[r²SCAN] LaPaPt2Ge2 [P-3m1]: electrons per atom (filled shells, Ge 4p) = 2.9, band centre from the Fermi level (filled shells, Ge 4p) = -2.74 eV
[r²SCAN] Sc2InSn [P4/mmm]: electrons per atom (filled shells, Sc 3d) = 1.9, band centre from the Fermi level (filled shells, Sc 3d) = -1.59 eV, electrons per atom (filled shells, In 5s) = 1.2, band centre from the Fermi level (filled shells, In 5s) = -5.96 eV, electrons per atom (filled shells, In 5p) = 2.4, band centre from the Fermi level (filled shells, In 5p) = -2.89 eV
[r²SCAN] NASICON-type NaHf2(AsO4)3: electrons per atom (filled shells, Hf 5d) = 1.7, band centre from the valence band top (filled shells, Hf 5d) = -3.39 eV, electrons per atom (filled shells, As 4s) = 0.5, band centre from the valence band top (filled shells, As 4s) = -8.38 eV, electrons per atom (filled shells, As 4p) = 1.1, band centre from the valence band top (filled shells, As 4p) = -4.68 eV
[r²SCAN] CaAu7Ga2Sn2 [Cmmm]: electrons per atom (filled shells, Sn 5s) = 1.7, band centre from the Fermi level (filled shells, Sn 5s) = -6.94 eV, electrons per atom (filled shells, Sn 5p) = 2.6, band centre from the Fermi level (filled shells, Sn 5p) = -3.66 eV